Calculated properties

r²SCAN gives Cs2KOsO5F in P4mm a magnetic moment of 0.0 μB per atom.
r²SCAN gives NaYSe2 in R-3m a magnetic moment of 0.0 μB per atom.
r²SCAN predicts that YOs3B2 (yttrium osmium boride) in Imma has a magnetic moment of 0.0 μB per atom.
HSEsol predicts that KAlTe2 (potassium aluminum telluride) in C2/c has a magnetic moment of 0.0 μB per atom.
r2SCAN+D4 predicts that GeAsTe in P-3m1 has a magnetic moment of 0.0 μB per atom.
r2SCAN+rVV10 gives KNi2GeP in Pnma a magnetic moment of 0.0 μB per atom.
r²SCAN predicts that Cs2Zn3Se4 (cesium zinc selenide) in Ibam has a magnetic moment of 0.0 μB per atom.
r2SCAN+rVV10 gives AuTeBr7 in P-1 a magnetic moment of 0.0 μB per atom.
r2SCAN+U predicts that Ac2NiMnO6 (actinium nickel manganese oxide) in I4/m has a magnetic moment of 0.5 μB per atom.
r²SCAN gives CaLaFe2O6 (calcium lanthanum iron oxide) in Pmn21 a magnetic moment of 0.4 μB per atom.
r2SCAN+rVV10 gives InNbMo2S6 (indium niobium molybdenum sulfide) in P-62m a magnetic moment of 0.0 μB per atom.
r²SCAN gives LuFeCo5P4 (lutetium iron cobalt phosphide) in Amm2 a magnetic moment of 0.3 μB per atom.
r2SCAN+rVV10 gives MgSiAsP in Pmc21 a magnetic moment of 0.0 μB per atom.
r²SCAN predicts that LaOsBH in P4/nmm has a magnetic moment of 0.0 μB per atom.
PBEsol gives intermetallic Ti5VGa2 in Fmmm a magnetic moment of 0.0 μB per atom.
r²SCAN predicts that Ti2FeNiSb2 (titanium iron nickel antimonide) in P-4m2 has a magnetic moment of 0.0 μB per atom.
PBE predicts that monoclinic hafnia in P21/c has a magnetic moment of 0.0 μB per atom.
r2SCAN+rVV10 gives iodine dioxide in P21/c a magnetic moment of 0.0 μB per atom.
r²SCAN predicts that YMnGe in P63/mmc has a magnetic moment of 0.0 μB per atom.
vdW-DF-cx predicts that yttrium oxyiodide in P4/nmm has a magnetic moment of 0.0 μB per atom.
r2SCAN+rVV10 gives AgPdBr5 (silver palladium bromide) in P-1 a magnetic moment of 0.0 μB per atom.
r2SCAN+D4 gives zirconium trichloride in Cmcm a magnetic moment of 0.0 μB per atom.
PBE gives UCo3B2 (uranium cobalt boride) in P6/mmm a magnetic moment of 0.2 μB per atom.
r²SCAN predicts that CaV(BO3)2 in P-1 (remark: the magnetic order is undecided) has a magnetic moment of 0.1 μB per atom.
r2SCAN+U gives Fe2B3O6(OH)2 in Cm a magnetic moment of 0.0 μB per atom.
r2SCAN+U predicts that HgMn3O6 (mercury manganese oxide) in C2/m has a magnetic moment of 0.9 μB per atom.
PBE gives intermetallic CaMgIn in P-62m a magnetic moment of 0.0 μB per atom.
r²SCAN gives ZrCrB4 (zirconium chromium boride) in P6/mmm a magnetic moment of 0.3 μB per atom.
r2SCAN+rVV10 predicts that CsPdBr3 (cesium palladium bromide) in Ibam has a magnetic moment of 0.0 μB per atom.
r2SCAN+U predicts that CsCrVCl6 in P3m1 has a magnetic moment of 0.0 μB per atom.
r²SCAN gives Mn2RuO4 (manganese ruthenium oxide) in P41 a magnetic moment of 0.0 μB per atom.
r²SCAN predicts that BiCuF6 in R-3 has a magnetic moment of 0.0 μB per atom.